Simulation summary

Crystal	Space group	Functional	Remark	Bulk-to-shear modulus ratio	Longitudinal sound velocity vL [km s⁻¹]	Speed of sound (transverse waves) [km s⁻¹]	Average speed of sound [km s⁻¹]	Debye temperature [K]	Minimum phonon thermal conductivity [W/m-K]
strontium magnesium palladium phosphide SrMgPd5P2	P4/mmm	DFT-r2SCAN	metallic, and in good metals electrons carry most of the heat	2.36	4.99	2.60	2.90	341	0.88
strontium bismuth manganese oxide SrBiMn2O6	Cm	r²SCAN+U	metallic, and in good metals electrons carry most of the heat	1.90	5.83	3.24	3.61	473	1.3